DFT results

Within r2SCAN+SOC, a neutral ruthenium antisite on the copper site (Ru_{Cu}) in orthorhombic intermetallic Ru2PtCuAl2 [#65] (24-atom cell) is found to have a density of states N(E) averaged over approximately EF ± 0.4 eV of 0.702 states/eV per atom.